- SrCa4P8 (space group C2/m, #12), C incorporated on the P sublattice, atomic position 4i: 0.45, 0, 0.34: r²SCAN with HSE06 band edges number of unpaired electrons (q = +3) 0.00, number of unpaired electrons (q = +2) 1, number of unpaired electrons (q = +1) 0.00, number of unpaired electrons (q = 0) 1, number of unpaired electrons (q = -1) 0.00
- AgPtF6(01-1) surface (space group P-1, #2), F termination above F and 2 F: DFT-r2SCAN surface energy γ 0.27 J/m²
- Ni2ZrSb (space group P63/mmc), (0001) surface, ending in Ni over Sb: DFT-r2SCAN electron work function 4.38 eV
- beta-gallia, Li incorporated on the Ga sublattice neighboring S incorporated on the O sublattice: DFT-HSE06 pairing energy for Li_Ga[0] + S_O[2+] -> (Li_Ga-S_O)[2+] (positive = bound) 4.23 eV, pairing energy for Li_Ga[2-] + S_O[2+] -> (Li_Ga-S_O)[0] (positive = bound) 2.29 eV, pairing energy for Li_Ga[2-] + S_O[0] -> (Li_Ga-S_O)[2-] (positive = bound) 0.32 eV